Simulation summary

SevenNet-0 (machine-learned potential) predicts that SnPbHf2O6 [R3m] has a shear modulus (Hill average) of 50.20 GPa, a Young's modulus (Hill average) of 131.8 GPa, a highest zone-centre vibration of the computed cell of 769.2 cm⁻¹, an energy of mixing from PbHfO3 and SnHfO3 in the R3c structure of -1.252 meV/atom, a Poisson's ratio (Hill average) of 0.313 and a longitudinal speed of sound in a polycrystal of 4.572 km/s. PET-OMAD-S (machine-learned potential) predicts that orthorhombic Al2InP2Sb [Imm2] has a shear modulus (Hill average) of 29.88 GPa, a Young's modulus (Hill average) of 77.68 GPa, a Poisson's ratio (Hill average) of 0.300, a Vickers hardness (empirical estimate) of 4.511 GPa, a longitudinal speed of sound in a polycrystal of 5.111 km/s and a transverse speed of sound in a polycrystal of 2.732 km/s. DFT (PBEsol) predicts that trigonal AsIn6P2Sb3 [P3m1] has a shear modulus (Hill average) of 24.06 GPa, a Young's modulus (Hill average) of 62.25 GPa, an elastic constant C11 of 86.88 GPa, an elastic constant C12 of 33.47 GPa, an elastic constant C13 of 29.14 GPa and an elastic constant C33 of 95.83 GPa. DFT (PBEsol) gives trigonal ordered LiSr0.5Ca0.5Sb [P-3m1] a shear modulus (Hill average) of 30.68 GPa, a Young's modulus (Hill average) of 72.39 GPa, an elastic constant C11 of 88.25 GPa, an elastic constant C12 of 16.56 GPa and an elastic constant C13 of 20.24 GPa. PET-MAD-S 1.6+D3(BJ) (machine-learned potential) predicts that orthorhombic ordered CsK1.5Na0.5H2Br [Amm2] has a shear modulus (Hill average) of 6.36 GPa, a Young's modulus (Hill average) of 16.25 GPa, a Poisson's ratio (Hill average) of 0.277, a longitudinal speed of sound in a polycrystal of 2.882 km/s, a transverse speed of sound in a polycrystal of 1.600 km/s and an elastic Debye temperature of 167.6 K. MACE-MPA-0 (machine-learned potential) predicts that TiNb2Al2 [P4/mbm] has a shear modulus (Hill average) of 82.74 GPa, a Young's modulus (Hill average) of 215.8 GPa, an elastic constant C11 of 285.6 GPa, an elastic constant C12 of 112.6 GPa, an elastic constant C13 of 156.6 GPa and an elastic constant C33 of 228.3 GPa. PET-MAD-S 1.6+D3(BJ) (machine-learned potential) gives monoclinic ordered Ba0.5Sr0.5AgSb0.5As0.5 [C2/m] a shear modulus (Hill average) of 32.27 GPa, a Young's modulus (Hill average) of 79.31 GPa, a highest zone-centre vibration of the computed cell of 173.4 cm⁻¹, an energy of mixing from BaSrAg2Sb2 and BaSrAg2As2 in the P-3m1 structure of 9.568 meV/atom, a Poisson's ratio (Hill average) of 0.229 and a longitudinal speed of sound in a polycrystal of 3.780 km/s. SevenNet-0 (machine-learned potential) predicts that tetragonal Al4ScW2 [I4/mmm] has a shear modulus (Hill average) of 36.43 GPa, a Young's modulus (Hill average) of 100.9 GPa, an elastic constant C11 of 182.5 GPa, an elastic constant C12 of 129.0 GPa, an elastic constant C13 of 113.4 GPa and an elastic constant C33 of 235.9 GPa. PET-MAD-S 1.6 (machine-learned potential) predicts that orthorhombic InScZr4 [Cmmm] has a shear modulus (Hill average) of 30.70 GPa, a Young's modulus (Hill average) of 80.84 GPa, a Poisson's ratio (Hill average) of 0.317, a longitudinal speed of sound in a polycrystal of 4.261 km/s, a transverse speed of sound in a polycrystal of 2.207 km/s and an elastic Debye temperature of 258.5 K. PET-OMAD-S (machine-learned potential) predicts that rhombohedral Al2Ca3S6 [R3] has a shear modulus (Hill average) of 12.71 GPa, a Young's modulus (Hill average) of 32.56 GPa, an elastic constant C11 of 43.28 GPa, an elastic constant C12 of 18.07 GPa, an elastic constant C13 of 10.99 GPa and an elastic constant C33 of 57.12 GPa. DFT (PBEsol) gives rhombohedral B2NP [R3m] a shear modulus (Hill average) of 189.2 GPa, a Young's modulus (Hill average) of 442.3 GPa, an elastic constant C11 of 447.1 GPa, an elastic constant C12 of 96.21 GPa, an elastic constant C13 of 78.59 GPa and an elastic constant C33 of 617.4 GPa. SevenNet-l3i5 (machine-learned potential) gives ScLiGaAl [Pmmm] (remark: doubtful: it relaxed to a cell whose proportions differ from the given one's by over 8%) a shear modulus (Hill average) of 29.63 GPa, a Young's modulus (Hill average) of 76.72 GPa, a Poisson's ratio (Hill average) of 0.295, a longitudinal speed of sound in a polycrystal of 5.365 km/s, a transverse speed of sound in a polycrystal of 2.894 km/s and an elastic Debye temperature of 370.9 K. DFT (PBEsol) gives rhombohedral Li2NaP [R3m] a shear modulus (Hill average) of 18.93 GPa, a Young's modulus (Hill average) of 45.59 GPa, an elastic constant C11 of 86.56 GPa, an elastic constant C12 of 15.75 GPa and an elastic constant C13 of 1.90 GPa. PET-MAD-S 1.6 (machine-learned potential) gives cubic Ba4O3Te [Pm-3m] a shear modulus (Hill average) of 33.32 GPa, a Young's modulus (Hill average) of 80.54 GPa, a highest zone-centre vibration of the computed cell of 223.9 cm⁻¹, a Poisson's ratio (Hill average) of 0.209, a longitudinal speed of sound in a polycrystal of 4.154 km/s and a transverse speed of sound in a polycrystal of 2.520 km/s. SevenNet-0 (machine-learned potential) gives orthorhombic PdSi2Zr2 [Immm] a shear modulus (Hill average) of 57.02 GPa, a Young's modulus (Hill average) of 152.6 GPa, a Poisson's ratio (Hill average) of 0.338, a longitudinal speed of sound in a polycrystal of 5.903 km/s, a transverse speed of sound in a polycrystal of 2.923 km/s and an elastic Debye temperature of 378.6 K. PET-OMAD-S (machine-learned potential) predicts that trigonal Al2Ge2MgSr [P-3m1] has a shear modulus (Hill average) of 28.11 GPa, a Young's modulus (Hill average) of 70.59 GPa, an elastic constant C11 of 96.02 GPa, an elastic constant C12 of 56.45 GPa, an elastic constant C13 of 16.10 GPa and an elastic constant C33 of 77.67 GPa. SevenNet-0+D3(BJ) (machine-learned potential) predicts that LiScSn2O6 [R3] has a shear modulus (Hill average) of 65.40 GPa, a Young's modulus (Hill average) of 168.9 GPa, an elastic constant C11 of 231.1 GPa, an elastic constant C12 of 102.9 GPa, an elastic constant C13 of 89.99 GPa and an elastic constant C33 of 194.6 GPa. DFT (PBEsol) predicts that hexagonal AlAs3GaIn [P6_3mc] has a shear modulus (Hill average) of 33.74 GPa, a Young's modulus (Hill average) of 86.16 GPa, an elastic constant C11 of 113.0 GPa, an elastic constant C12 of 44.28 GPa, an elastic constant C13 of 32.18 GPa and an elastic constant C33 of 136.0 GPa. PET-OMat-S (machine-learned potential) predicts that monoclinic AlBiS2 [P2/c] has a shear modulus (Hill average) of 23.10 GPa, a Young's modulus (Hill average) of 62.35 GPa, a Poisson's ratio (Hill average) of 0.350, a longitudinal speed of sound in a polycrystal of 4.240 km/s, a transverse speed of sound in a polycrystal of 2.039 km/s and an elastic Debye temperature of 242.0 K. MEAM (force field) predicts that CrNi4 [I4/m] has a shear modulus (Hill average) of 79.50 GPa, a Young's modulus (Hill average) of 208.9 GPa, an elastic constant C11 of 272.0 GPa, an elastic constant C12 of 131.5 GPa, an elastic constant C13 of 157.5 GPa and an elastic constant C33 of 245.1 GPa. DFT (PBEsol) gives orthorhombic ordered InP0.6Sb0.4 [Imm2] a shear modulus (Hill average) of 26.53 GPa, a Young's modulus (Hill average) of 68.52 GPa, a Poisson's ratio (Hill average) of 0.291, a Vickers hardness (empirical estimate) of 4.006 GPa, a longitudinal speed of sound in a polycrystal of 4.137 km/s and a transverse speed of sound in a polycrystal of 2.245 km/s. SevenNet-0 (machine-learned potential) predicts that monoclinic dinickel boride [C2/m] has a shear modulus (Hill average) of 67.15 GPa, a Young's modulus (Hill average) of 183.0 GPa, a Poisson's ratio (Hill average) of 0.363, a longitudinal speed of sound in a polycrystal of 6.237 km/s, a transverse speed of sound in a polycrystal of 2.896 km/s and an elastic Debye temperature of 469.2 K. PET-OMAD-S+D3(BJ) (machine-learned potential) predicts that tetragonal Al2As6GaIn3 [P-4m2] has a shear modulus (Hill average) of 28.33 GPa, a Young's modulus (Hill average) of 74.14 GPa, an elastic constant C11 of 111.1 GPa, an elastic constant C12 of 29.99 GPa, an elastic constant C13 of 52.33 GPa and an elastic constant C33 of 88.79 GPa. PET-OMAD-S (machine-learned potential) predicts that tetragonal Ba2O6SnZr [I4/m] has a shear modulus (Hill average) of 89.81 GPa, a Young's modulus (Hill average) of 225.0 GPa, an elastic constant C11 of 269.0 GPa, an elastic constant C12 of 98.93 GPa, an elastic constant C13 of 86.65 GPa and an elastic constant C33 of 282.1 GPa. DFT (PBEsol) gives rhombohedral Ca2CdO6W [R3] a shear modulus (Hill average) of 43.69 GPa, a Young's modulus (Hill average) of 116.7 GPa, an elastic constant C11 of 216.1 GPa, an elastic constant C12 of 118.2 GPa and an elastic constant C13 of 75.40 GPa. DFT (PBEsol) gives Na3Ag3As2 [R-3m] a shear modulus (Hill average) of 13.33 GPa, a Young's modulus (Hill average) of 35.48 GPa, an elastic constant C11 of 65.14 GPa, an elastic constant C12 of 21.29 GPa, an elastic constant C13 of 20.25 GPa and an elastic constant C33 of 60.32 GPa. PET-OMAD-S (machine-learned potential) predicts that tetragonal Ba4BrSbSe2 [I4/mmm] has a shear modulus (Hill average) of 17.05 GPa, a Young's modulus (Hill average) of 43.20 GPa, an elastic constant C11 of 77.87 GPa, an elastic constant C12 of 9.69 GPa, an elastic constant C13 of 8.87 GPa and an elastic constant C33 of 67.88 GPa. MACE-MPA-0 (machine-learned potential) predicts that monoclinic Ni4SbZn [C2/m] has a shear modulus (Hill average) of 44.48 GPa, a Young's modulus (Hill average) of 121.3 GPa, a Poisson's ratio (Hill average) of 0.363, a longitudinal speed of sound in a polycrystal of 4.754 km/s, a transverse speed of sound in a polycrystal of 2.202 km/s and an elastic Debye temperature of 316.3 K. DFT (PBEsol) predicts that triclinic ordered PtI1.25Br0.75 [P1] has a shear modulus (Hill average) of 7.69 GPa, a Young's modulus (Hill average) of 18.78 GPa, a highest zone-centre vibration of the computed cell of 233.8 cm⁻¹, an energy of mixing from PtI2 and PtBr2 in the P21/c structure of 5.548 meV/atom, a Poisson's ratio (Hill average) of 0.221 and a longitudinal speed of sound in a polycrystal of 1.691 km/s. DFT-LDA gives orthorhombic ordered Zn0.25Cd0.25Hg0.5Se0.25Te0.75 [Pmm2] a shear modulus (Hill average) of 16.93 GPa, a Young's modulus (Hill average) of 45.68 GPa, a highest zone-centre vibration of the computed cell of 185.4 cm⁻¹, an energy of mixing from Cd2Hg2SeTe3 and Zn2Hg2SeTe3 in the Pmm2 structure of 6.626 meV/atom, a Poisson's ratio (Hill average) of 0.349 and a longitudinal speed of sound in a polycrystal of 3.184 km/s. PET-OMAD-S (machine-learned potential) gives cubic PdPtSr2 [Fm-3m] a shear modulus (Hill average) of 22.17 GPa, a Young's modulus (Hill average) of 58.53 GPa, an elastic constant C11 of 77.17 GPa, an elastic constant C12 of 42.84 GPa, an elastic constant C44 of 26.31 GPa and a Poisson's ratio (Hill average) of 0.320. PET-MAD-S 1.6 (machine-learned potential) predicts that tetragonal BrFRb [I4/mmm] has a shear modulus (Hill average) of 9.45 GPa, a Young's modulus (Hill average) of 24.93 GPa, an elastic constant C11 of 34.43 GPa, an elastic constant C12 of 14.59 GPa, an elastic constant C13 of 11.84 GPa and an elastic constant C33 of 68.04 GPa.